Calculated properties

Crystal & Space group & System & Method & Mean lattice constant a (of the host's cell) [Å] \\
\hline
Si & Fd-3m & ordered alloy with B on 1 of 32 Si sites, neutral Si31B cell of symmetry I-43m & RPBE & 5.444 \\